Simulation summary

Formula  Symmetry  Case  Functional  Remark  ΔE_sub [eV]
Ba2CuO2Cl  R-3m  Zn_{Cu} defect, 1 out of 4  GGA-PBEsol  -  0.9
HfZrO4  I41/a  Y_{Zr} defect, 1 out of 4  SCAN  doubtful: it includes the strain energy of another functional's geometry  2.4
SnGe9  Cm  P substituting for Ge (site 8 of 9), 1 in 27  r2SCAN meta-GGA  doubtful: it includes the strain energy of another functional's geometry  0.7
HfTiO4  I-4m2  Ga_{Ti} defect, -1.6% biaxial strain in the (001) plane, 1/5 doping  GGA-PBEsol  -  6.0